DFT results

interface of In$_{x}$Ga$_{1-x}$As (x = 0.125) with In$_{x}$Ga$_{1-x}$As (x = 0.1875) on GaAs(001) by HSE06 with spin–orbit coupling => conduction band step from In$_{0.125}$Ga$_{0.875}$As to In$_{0.1875}$Ga$_{0.8125}$As -0.0411 eV, valence band step from In$_{0.1875}$Ga$_{0.8125}$As to In$_{0.125}$Ga$_{0.875}$As -0.0137 eV, calculated energy gap of In$_{0.125}$Ga$_{0.875}$As 1.09 eV, calculated energy gap of In$_{0.1875}$Ga$_{0.8125}$As 1.03 eV
interface of Al$_{x}$Ga$_{1-x}$Sb (x = 0.5) with Al$_{x}$Ga$_{1-x}$Sb (x = 0.8125) on InAs$_{0.9375}$Sb$_{0.0625}$(001) by HSE06 with spin–orbit coupling => conduction band step from Al$_{0.5}$Ga$_{0.5}$Sb to Al$_{0.8125}$Ga$_{0.1875}$Sb 0.0519 eV, valence band step from Al$_{0.8125}$Ga$_{0.1875}$Sb to Al$_{0.5}$Ga$_{0.5}$Sb 0.142 eV, calculated energy gap of Al$_{0.5}$Ga$_{0.5}$Sb 1.19 eV, calculated energy gap of Al$_{0.8125}$Ga$_{0.1875}$Sb 1.38 eV
interface of GaAs$_{1-x}$Sb$_{x}$ (x = 0.6875) with GaSb on GaAs$_{0.3125}$Sb$_{0.6875}$(001) by HSE06 with spin–orbit coupling => conduction band step from GaAs$_{0.3125}$Sb$_{0.6875}$ to GaSb 0.342 eV, valence band step from GaSb to GaAs$_{0.3125}$Sb$_{0.6875}$ -0.246 eV, calculated energy gap of GaAs$_{0.3125}$Sb$_{0.6875}$ 0.605 eV, calculated energy gap of GaSb 0.701 eV
interface of β-(Al$_{x}$Ga$_{1-x}$)$_{2}$O$_{3}$ (x = 0.125) with β-Ga$_{2}$O$_{3}$ on β-Al$_{0.5}$In$_{0.25}$Ga$_{1.25}$O$_{3}$(001) by a dielectric-dependent hybrid with spin–orbit coupling => conduction band step from β-Al$_{0.25}$Ga$_{1.75}$O$_{3}$ to β-Ga$_{2}$O$_{3}$ -0.180 eV, calculated energy gap of β-Al$_{0.25}$Ga$_{1.75}$O$_{3}$ 5.15 eV, calculated energy gap of β-Ga$_{2}$O$_{3}$ 4.97 eV